First-principles data

Q: What does HISS give for the (V_O + H) complex near the SiO2/Si0.75Ge0.25(001) interface with Si0.75Ge0.25 coherently strained to Si (5.6 angstroms inside the SiO2 (amorphous) from interface 1) (remark: one site in one model; the same calculation in HSE06 missed its lab check)?
A: The transition level above valence band of Si0.75Ge0.25 (+1/0) is 0.61 eV.